Formula; Space group; System; expt.; Theory; Result
SrPtIn₂(001) surface; Cmcm; 11.8 Å film; -; WC; work function 3.72 eV
YPtSb; F-43m; -; a = 6.538 Å (MgAgAs type); GGA-PBEsol; lattice constant a 6.530 Å
ZnSnPAs(010) surface; Cc; 12.3 Å film; -; GGA-PBE; ionization potential 5.00 eV
WAl₁₂(001) surface; Im3̄; 11.3 Å film; -; PET-OMat-S (machine-learned potential); surface energy 1.19 J/m2